DD-r²SCAN gives a pair made of a B-for-Si substitution and a C-for-N substitution in β-N₄Si₃ (N site with Si coordination number 3 and average bond distance 1.73 Å, supercell moment 0 μB for charge 0, 1 μB for charge -1) (remark: from an extrapolated curve; such barriers missed their lab check, and real ones can be far lower) a classical capture barrier from the configuration-coordinate curves (electron capture at charge 0) of 0.17 eV. r²SCAN on HSE06 geometries predicts that a pair made of an Al-for-Hf substitution and a La-for-Hf substitution in hafnium zirconium oxide HfZrO₄ (space group Pc) (polar orthorhombic phase, Hf and Zr in alternate (001) planes, charge -1, spin 1/2, about C1 symmetry, nucleus: La with 8 O at 2.21 to 2.95 Å, part of the defect, 2.6 Å from the atom with the most spin) (remark: this charge is never the stable one) has a net spin on the atom (in its Voronoi cell) of 0.009 electrons. PBEsol on r²SCAN+rVV10 geometries predicts that a shorted capacitor of polar (Pca21) Hf0.5Zr0.5O2 (001) between Mo(110) electrodes (8 cation planes thick, ordered alloy, at -2% biaxial strain, bcc Mo strained to fit the film, abrupt single-domain model, polarization counted from cubic fluorite) (remark: not checked against measurements) has an out-of-plane electric field in the film (negative if it opposes the polarization) of 1.4 MV/cm. binary-encounter-Bethe (BEB) theory on G0W0 levels//ωB97X-D3(BJ) predicts that gaseous AlCl2(OH) (name: dichloro(hydroxo)aluminium) (remark: not checked against measurements) has an electron-impact ionization rate coefficient (Maxwellian electrons, kT = 2 eV) of 1.4e-16 m³/s, an electron-impact ionization rate coefficient (Maxwellian electrons, kT = 3 eV) of 1.6e-15 m³/s, an electron-impact ionization rate coefficient (Maxwellian electrons, kT = 5 eV) of 1.2e-14 m³/s and an electron-impact ionization rate coefficient (Maxwellian electrons, kT = 10 eV) of 7.2e-14 m³/s. HISS gives an O-vacancy–H complex near the interface of non-crystalline Al₂O₃ on SnO(001) (1.1 Å into the a-Al₂O₃ from interface 1) (remark: one site in one model; one charge is only metastable; a nearby site is lower; a lower state of another sort isn't counted; the same calculation in HSE06 missed its lab check) a transition level above valence band of SnO (+1/0) of 1.49 eV and a transition level above valence band of SnO (+1/-1) of 0.99 eV. RPBE on r²SCAN geometries gives the recoil ejection of HfF from the surface of monoclinic HfO₂(-111) with a hydroxylated surface of 2.3 μ1-OH and 2.3 bridging OH per nm², in which 3.1 OH per nm² were replaced by F (whole HfF group kicked away from the surface along its normal, ligands shared with neighbours included, 6 Hf-O and 1 F-Hf surface bonds, Hf 2.01 Å below the topmost atom, 1.31 nm² slab cell at 0 K) (remark: not checked against measurements) a frozen-atom removal energy (to take neutral HfF far away with every atom frozen) of 20.75 eV. PBE0-D3(BJ)//ωB97X-D3(BJ) gives the gas-phase abstraction SiCl(CH3)3 + Cl → SiCl(CH2)(CH3)2 + HCl (remark: the same calculation in ωB97M-V missed its lab check on activation energies; the saddle lies below the separated products) an activation enthalpy at 298 K (from separated reactants, doublet path) of -28.9 kJ/mol. binary-encounter-Bethe (BEB) theory on G0W0 levels//ωB97X-D3(BJ) gives gaseous TaCl(NMe2) (name: chloro(dimethylamido)tantalum) (remark: not checked against measurements; a ground state's spin is unsure; spin-contaminated) a total electron-impact ionization cross section at 50 eV of 18.0 Å², a total electron-impact ionization cross section at 70 eV of 18.4 Å², a total electron-impact ionization cross section at 100 eV of 17.5 Å², a total electron-impact ionization cross section at 200 eV of 13.5 Å², a total electron-impact ionization cross section at 500 eV of 7.77 Å² and a total electron-impact ionization cross section at 1000 eV of 4.67 Å². harmonic transition-state theory on RPBE//rev-vdW-DF2 predicts that the reaction SiCl3OC(CH3)(CHC(CH3)(O))* → SiCl2OC(CH3)(CHC(CH3)(O))* + Cl* on Ni/Si-terminated NiSi(010) (axes b < a < c) (remark: may include a sideways shift of the top layer, which this method favours) has a log10 of the backward rate constant in s⁻¹ (300 °C, per site at unit coverages) of -5.0 and a log10 of the reaction probability per collision from the gas (300 °C) of -10.1. HSE06 on r²SCAN geometries gives an In atom (bonded to 5 O; 4.00 Å from the defect) at interstitial H (charge -1; as H on metal; nearest metals Zn at 1.6 Å, In at 1.9 Å, In at 2.8 Å, Ga at 3.1 Å and In at 3.4 Å) in amorphous mixed oxide of indium, gallium and zinc in the atomic proportions 3:2:1 (remark: such values missed their lab check, which had only other elements; a learned potential made the glass; usually not the lowest form at this charge; includes a lasting rearrangement of the glass; the sign means little, as η is near 1) a quadrupole coupling C_Q of ¹¹⁵In of -115 MHz. optB88-vdW on rev-vdW-DF2 geometries predicts that an ordered monolayer of the phosphonic acid C6H2F5O3P (R-PO(OH)2 → RPO3H* + ½ H2, R = pentafluorophenyl) on bare Al(111) substrate (molecules packed at 4.15 per nm², 2 to a cell) (remark: this kind of calculation missed its lab check; such changes were mostly too negative; noisy by about 0.05 eV; a thicker slab binds a little more weakly) has a change in work function on coating of -0.17 eV. r²SCAN-D4//ωB97X-D3(BJ) gives the gas-phase dissociation W(CO)5(NMe3) → W(CO)5 + NMe3 (remark: not checked against measurements) a bond dissociation energy at 0 K of 1.56 eV. PW6B95-D3(BJ)//ωB97X-D3(BJ) predicts that an intermediate of the gas-phase reaction Hf(CH3O)(MeCp)2(CH3) + HOSiH2OSiH2OH → Hf(OSiH2OSiH2OH)(CH3O)(MeCp)(CH3) + MeCpH (singlet, whose only reacting bonds are the old H-O and the new H-C; path: direct proton transfer from the second OH; second reactant: a molecular model of a pair of neighbouring silanols; surface modeled: silica; MeCpH: 1-methylcyclopentadiene) (remark: not checked against measurements) has an enthalpy at 298 K relative to the separated reactants of -59.7 kJ/mol. transition-state theory on r²SCAN+rVV10 gives a single Mn adatom at an A step (with a square microfacet) of Zn(0001) (remark: this method missed its lab check on barriers; the adatom is metastable, as it's lower once it enters or rearranges the surface; only a scale, as the barrier is under 3 kT) a rate per path of descending the step by a hop (400 °C) of 5.8e+11 s⁻¹. r²SCAN+rVV10 gives a perovskite-type CaTiO₃/CaHfO₃ superlattice with (001) interfaces (alternating 1 and 1 cation planes, zero stress, space group P21) (remark: not checked against measurements) an effective coordination number of Ti of 5.6, a largest displacement of Ti from its ideal site of 0.12 Å, a mean bond length of Hf of 2.064 Å, a shortest bond of Hf of 2.051 Å, an effective coordination number of Hf of 6 and a largest displacement of Hf from its ideal site of 0.01 Å. r²SCAN+rVV10 gives the reaction Nb-O + H2S → Nb-SH + H-O of one molecule with one Nb-O bond in Nb₂O₅ in the amorphous state (one bond selected for low E_TS, r = 3.39 Å, CN(attacked Nb) = 5 O, CN(leaving O) = 2 Nb, θ(Nb–O–Nb) = 113° and 134° relative to the bond) (remark: a learned potential made the glass; the attacked bond doesn't fully break; a higher saddle may lie on the way) a theoretical gap of the cell at Γ (at the transition state) of 2.67 eV.